Calculated properties

Calculations on C6H12BO4N2Br [No. 1] with r²SCAN+rVV10 yield an average volume of carbon atoms by Bader partitioning of 7.3 Å³, an average volume of hydrogen atoms by Bader partitioning of 5.5 Å³, an average volume of boron atoms by Bader partitioning of 1.2 Å³, an average volume of oxygen atoms by Bader partitioning of 15.3 Å³, an average volume of nitrogen atoms by Bader partitioning of 17.5 Å³ and an average volume of bromine atoms by Bader partitioning of 44.3 Å³.

With DFT (r2SCAN), we obtain for Eu6ReO12 [No. 148] a g(E_F) of 0.63 per eV per atom.

Calculations on Ta3VO8 [Cm] with r²SCAN+U yield a Fermi-level density of states g(E_F) in the presence of SOC of 0.11 per eV per atom.

With DFT (r2SCAN), we obtain for Ni3MoTe4 [P-43m] a shortest Ni–Te bond length of 2.52 Å and a shortest Mo–Te bond length of 2.58 Å.